Simulation summary

Br1 F2 O1 Pa1 [No. 62] by r2SCAN+rVV10 → ρ 7.07 g/cc, cohesive energy of the solid 6.01 eV per atom
Al1 Fe1 O3 [No. 155] by r2SCAN+U → ρ 4.65 g/cc, decomposition energy ΔE_d (compound minus competing phases) 39 meV atom⁻¹
Bi1 La2 Pt2 [No. 127] by DFT-PBE → ρ 11.28 g/cc, cohesive energy of the solid 5.50 eV per atom, electronic DOS g(E_F) 0.56 per eV per atom
Nd1 Ru1 Si1 [No. 129] by DFT-r2SCAN → ρ 7.34 g/cc, decomposition energy ΔE_d (compound minus competing phases) -32 meV atom⁻¹, electronic DOS g(E_F) 0.69 per eV per atom
H1 O1 Rb1 [No. 99] by r2SCAN+rVV10 → ρ 3.85 g/cc, decomposition energy ΔE_d (compound minus competing phases) 46 meV atom⁻¹, cohesive energy of the solid 3.41 eV per atom [measured: H1 O1 Rb1 (P21/m): density = 3.203 g/cm³ (284 K)]
MgB2C2 [Pnnm] by DFT-PBEsol → ρ 2.54 g/cc
Ca2 Cl1 O3 Ru1 [No. 26] by r2SCAN+rVV10 → ρ 4.47 g/cc, decomposition energy ΔE_d (compound minus competing phases) 248 meV atom⁻¹, cohesive energy of the solid 5.20 eV per atom, electronic DOS g(E_F) 0.06 per eV per atom
Br6 Li1 Rb2 W1 [No. 187] by DFT-r2SCAN → ρ 4.47 g/cc, decomposition energy ΔE_d (compound minus competing phases) 52 meV atom⁻¹, cohesive energy of the solid 3.26 eV per atom
half-Heusler TiRhSn by DFT-PBE → ρ 7.59 g/cc, decomposition energy ΔE_d (compound minus competing phases) 56 meV atom⁻¹, cohesive energy of the solid 5.27 eV per atom, electronic DOS g(E_F) 1.77 per eV per atom
Au1 Gd3 N1 [No. 221] by DFT-r2SCAN → ρ 10.23 g/cc, decomposition energy ΔE_d (compound minus competing phases) 66 meV atom⁻¹, cohesive energy of the solid 5.07 eV per atom, electronic DOS g(E_F) 0.51 per eV per atom
NbAl4 [I4/mmm] by DFT-r2SCAN → ρ 4.22 g/cc, decomposition energy ΔE_d (compound minus competing phases) 44 meV atom⁻¹, cohesive energy of the solid 4.50 eV per atom, electronic DOS g(E_F) 0.19 per eV per atom
orthorhombic BaCeO₃ [No. 62] by DFT-r2SCAN → ρ 6.30 g/cc, decomposition energy ΔE_d (compound minus competing phases) -39 meV atom⁻¹, cohesive energy of the solid 6.33 eV per atom [measured: density = 6.355 g/cm³ (perovskite type, X-ray cell volume)]
B8 Co1 Cr1 [No. 10] by DFT-r2SCAN → ρ 4.51 g/cc, decomposition energy ΔE_d (compound minus competing phases) 34 meV atom⁻¹, cohesive energy of the solid 5.93 eV per atom, electronic DOS g(E_F) 0.14 per eV per atom
Fe2 O3 [No. 5] by r2SCAN+U → ρ 4.82 g/cc [measured: Fe2 O3 (hematite, R-3c): density = 5200 kg/m³ (293 K)]
N2 O6 Zn1 [No. 148] by r2SCAN+rVV10 → ρ 3.28 g/cc, decomposition energy ΔE_d (compound minus competing phases) 13 meV atom⁻¹, cohesive energy of the solid 3.78 eV per atom
SrGe2S5 [Cm] by DFT-r2SCAN → ρ 2.97 g/cc, decomposition energy ΔE_d (compound minus competing phases) 75 meV atom⁻¹, cohesive energy of the solid 3.91 eV per atom